Computed values

rev-vdW-DF2 run on (CH₃)₃CN-precovered Mo(321) (3.0 (CH₃)₃CN per nm²) with adsorbed COOH, 1.67 nm² cell (remark: the layer rearranges into a lower form than its reference; the search may have missed a lower arrangement of the layer) finished: shortest adsorbate-to-substrate O–Mo bond distance = 2.18 angstrom, shortest adsorbate-to-substrate C–Mo bond distance = 2.11 angstrom, maximum O–C bond distance in the adsorbate = 1.46 angstrom, intra-adsorbate O–H bond length = 0.98 angstrom